DFT results

1. Rb2Cu2HfTe4 (space group C222, #21), tellurium-site antimony, sublattice concentration 1/16: r2SCAN total spin moment per cell 1 μ_B, highest spin magnetic moment among all atomic sites 0.225 μ_B
2. Pb2TiNbO6 (space group P4/mmm), Zr substituting for Ti, 1 in 4: PBEsol+DMFT largest lasting magnetic moment of any d shell in the paramagnetic regime 0.204 μ_B, maximum short-time (τ = 0) d-shell moment 1.474 μ_B